Rb2NiCl5 in I4mm | PBEsol | electron band mass: 1.58 m_e
TaVP₂O₁₀ in P4mm | optB88-vdW | electron band mass: 1.51 m_e
MgGeN₂ in P2₁/c | LDA | electron band mass: 0.26 m_e
GeSSe in P2₁/c | LDA | electron band mass: 0.69 m_e